Calculated properties

Crystal	Symmetry	Case	Method	Remark	Result
alpha-Al₂O₃	R3̄c	hafnium atom occupying an aluminum lattice site complexed with a fluorine atom occupying an oxygen lattice site, charge +1, spin 1/2, about C1 symmetry, nucleus: Al with 6 O at 1.81 to 1.99 Å, 3.55 Å from the atom with the most spin	DD-PBE0 on HSE06 geometries	-	quadrupole coupling constant C_Q(²⁷Al) -4.64 MHz; spin density integrated over the atom's Voronoi cell 0.005 electrons
the aqueous cleavage of the Si-O bond of Si(OH)2F-OSiH3 (a cluster model of SiO2) by F⁻	-	2 further explicit waters, etchant at 1 mol/L, associative path	LC-ωPBE-D3(BJ)/SMD//B3LYP-D4	this method missed its lab check; the change with temperature is unreliable	common logarithm of the transition-state theory (TST) rate per bond per second in 1 molar etchant at 80 °C 3.9
cubic BAs	F4̄3m	substitutional Y solute on the B site at a coherent (111) twin boundary, rotation-type twin, net charge 0, vs. the equivalent bulk site	PBEsol on rescaled r2SCAN geometries (VASP)	not checked against measurements	E_site (hexagonal stacking, 1.1 Å from the fault midplane toward the anion face) 0.048 eV; segregation energy in a cubic-stacked layer 1.7 Å from the fault centre towards the cation face -0.200 eV
COOH on Ir(111) with 7.8 preadsorbed Cl atoms per nm²	-	surface cell area 1.03 nm²	RPBE//rev-vdW-DF2	the same calculation in rev-vdW-DF2 missed its lab check on clean surfaces; the layer rearranges into a higher form than its reference, and a lower one may exist; the search may have missed a lower arrangement of the layer	formation energy w.r.t. H₂O(g) + CH₄(g) + H₂(g) 2.79 eV; weakening of adsorption relative to the clean surface (positive if weaker) 0.89 eV
amorphous In-Zn oxide (In:Zn = 1:2)	-	O atom (bonded to 1 In and 3 Zn at 1.95 to 2.16 Å), defect-free, quenched sample 6	LAK on r2SCAN geometries	such values missed their lab check; a learned potential made the glass	electric quadrupole coupling constant C_Q of the O-17 nucleus 1.93 MHz
HF-adsorbed rutile GeO₂(110) (surface density 5.6 HF nm⁻², no preadsorbed species)	-	reaction HF(g) → HF(surface, split or whole), 1.07 nm² surface cell	rev-vdW-DF2//r2SCAN+rVV10	not checked against measurements; sensitive to the slab's thickness	mean energy change of the reaction on going from zero to this coverage -1.37 eV; avg. reaction energy, initial coverage 3.7 nm⁻², final coverage as stated -1.18 eV
GaAl7N8	Cm	Re on Ga's site, an ordered alloy	HSE	-	r_min(Re–N), charge state q = +4 1.81 Å; off-centre displacement of the Re atom at charge +4 0.04 Å; r_min(Re–N), charge state q = +3 1.85 Å; off-centre displacement of the Re atom at charge +3 0.07 Å; r_min(Re–N), charge state q = +2 1.91 Å; off-centre displacement of the Re atom at charge +2 0.11 Å
non-crystalline In–Ga–Zn oxide with [In]:[Ga]:[Zn] = 2:1:3	-	O atom (bonded to 3 In and 1 Zn; 3.32 Å from the defect) at an O vacancy (charge 0; the missing O was bonded to 2 In and 1 Zn; nearest metals In at 1.7 Å, In at 2.2 Å, Zn at 2.4 Å, In at 3.0 Å and In at 3.1 Å)	HSE06 on r2SCAN geometries	such values missed their lab check; a learned potential made the glass	electric quadrupole coupling constant C_Q of the O-17 nucleus -3.30 MHz
SiH₄ adsorbate on Ni/Si-terminated NiSi(111) with a preadsorbed iPr-amd density of 1.3 nm⁻²	-	1.54 nm² cell, iPr-amd: N,N'-diisopropylacetamidinate	optB88-vdW//rev-vdW-DF2	the same calculation in rev-vdW-DF2 missed its lab check on clean surfaces; an adsorbed state may be short-lived; the clean surface's cell may differ in width	weakening of adsorption relative to the clean surface (positive if weaker) -0.11 eV
hafnon (HfSiO₄)	-	diffusion of interstitial palladium, path: the lowest for long-range travel along one line, charge +2	HSE	not checked against measurements	migration barrier 0.92 eV; migration volume (positive if pressure raises the barrier) 0.4 Å3; slope of migration energy vs. tensile biaxial strain in the (001) plane -36 meV/%; dE_m/dε (uniaxial stress ∥ [100], tensile ε > 0) -17 meV/%
Ti2AlC	P63/mmc	Cl trapped at a vacancy of Ti, Cl next to 3 Ti, one Al atom moved from its own site to a site of Ti	r²SCAN	rough, from a coarse k-mesh	V_rel 0.2 Å3
alpha-TeO₂	P4₁2₁2	selenium atom occupying an oxygen lattice site, Δμ_i = 0 for all elements, relative to the elemental phases	HSE	not checked against measurements	formation energy (E_F = E_g/2) 3.21 eV; favoured charge state with the Fermi energy at the middle of the band gap 0.00 e; defect formation energy ΔH_D,q (q = +2, E_F = E_V) 0.39 eV; defect formation energy ΔH_D,q (q = 0, E_F = E_V) 3.21 eV; defect formation energy ΔH_D,q (q = -2, E_F = E_V) 9.66 eV